crystal & symmetry & functional & density of states within about 0.2 eV of the Fermi energy [states/eV per atom] \\
\hline
Ba3TaSe6 & C2/m & LDA & 0.651 \\